Simulation summary

HSE06+D3 run on orthorhombic GeH2ClI (Pna21, No. 33), at 6 GPa finished: longest I bond length in the first coordination shell = 2.513 Å, relative change in volume ΔV/V0 = -32.95 %